tetragonal strontium tungstate, uniaxial strain ε = -3% along [110]
functional: HSE06
mean atomic volume: 14.7 Å3/atom

AlGa₂InAs₄ in Pm, monoclinic
functional: PBEsol
mean atomic volume: 24.2 Å3/atom

Si4CSn3 in Cm, at 1 GPa
functional: r2SCAN
mean atomic volume: 21.5 Å3/atom

Cu₃ZnS₄ in P-43m, cubic
functional: r2SCAN
mean atomic volume: 17.8 Å3/atom

SiGe₅O₁₂ in Cm, monoclinic, P = 1.5 GPa
functional: PBEsol
mean atomic volume: 13.8 Å3/atom

Ta7Co in Pm-3, +1.5% biaxial strain in the (001) plane
functional: PBEsol
mean atomic volume: 17.3 Å3/atom

RhTa₂Te₆ in C2/m, monoclinic
functional: rVV10
mean atomic volume: 27.7 Å3/atom

Sn₃CaSr₂O₉ in Pm, monoclinic
functional: r2SCAN
mean atomic volume: 13.0 Å3/atom

Sc₄PAsBi₂ in P2/m, monoclinic, (010) in-plane biaxial strain of -2%
functional: r2SCAN
mean atomic volume: 22.6 Å3/atom

Ni₇PdPtFe₃ in Pmmm, orthorhombic
functional: PBEsol
mean atomic volume: 11.5 Å3/atom

AgAu2AsTe4 in I-42m
functional: r2SCAN
mean atomic volume: 30.9 Å3/atom

NiPtCoSi₃ in Pmm2, orthorhombic
functional: PET-OMat-S (machine-learned potential)
remark: doubtful: it relaxed to a cell whose proportions differ from the given one's by over 8%
mean atomic volume: 13.8 Å3/atom

Ba3Mg4Zn2Sb6 in P31m, -1.6% uniaxial strain along [11-20]
functional: HSE06
mean atomic volume: 31.1 Å3/atom

GeCu₂O₄ in C2/c, monoclinic, (110) in-plane biaxial strain of -1%
functional: MACE-MPA-0 (machine-learned potential)
remark: doubtful: it relaxed to a cell whose proportions differ from the given one's by over 8%
mean atomic volume: 12.0 Å3/atom

NbHf₄N₄ in I4/m, tetragonal, P = 20 GPa
functional: PBEsol
mean atomic volume: 11.5 Å3/atom

C4SeS5 in Pc, at 2 GPa
functional: rVV10
mean atomic volume: 17.7 Å3/atom